Calculated properties

r2SCAN+rVV10 run on a free-standing (100) film of 6 cation layers cut from non-polar orthorhombic (Pbcn) HfO2, indexed on a 4.9 × 5.7 × 5.2 Å cell, with 1 HF taken up on each face per 30 Å² cell (remark: not checked against measurements; sensitive to the arrangement of H; the k-mesh can miss a band edge) finished: average bulk-based EA of the two surfaces = 2.99 eV
r2SCAN+rVV10 run on a free-standing (-111) film of 8 cation layers cut from monoclinic (P21/c) ZrO2, with 4 × (O replaced by 2 F) on each face per 44 Å² cell (remark: not checked against measurements; the k-mesh can miss a band edge) finished: average bulk-based EA of the two surfaces = 5.39 eV
r2SCAN+rVV10 run on isolated slab with 5 metal-atom layers built from bulk ferroelectric Pca21 Hf0.5Zr0.5O2 in the (111) orientation, 3 NH3 adsorbed for every 45 Å² of each face, alternately stacked Hf and Zr planes, polar direction parallel to c (remark: not checked against measurements; the lowest empty level may be a vacuum state; sensitive to the arrangement of H; the k-mesh can miss a band edge) finished: χ (P⁺ surface) = 0.58 eV, EA of the negatively polarized surface = 1.92 eV, calculated band-gap energy (counting any surface states) = 2.5 eV